* Sr4CaBi2O2 (space group P4/mmm): PBEsol (remark: doubtful) mean electronic relative permittivity 12.20, long-wavelength refractive index (mean over directions) 3.492
* cesium rubidium silver sulfide CsRbAg6S4 (space group No. 12): PBEsol mean electronic relative permittivity 5.049, long-wavelength refractive index (mean over directions) 2.247
* scheelite-type LiLuF4: PBEsol mean electronic relative permittivity 2.395, long-wavelength refractive index (mean over directions) 1.548, birefringence (extraordinary less ordinary index) 0.032; vs measured: refractive index = 1.468 (scheelite, at 632.8 nm, in the basal plane, 300 K)
* Mg4TeS3 (space group No. 38): PBEsol mean electronic relative permittivity 4.459, long-wavelength refractive index (mean over directions) 2.112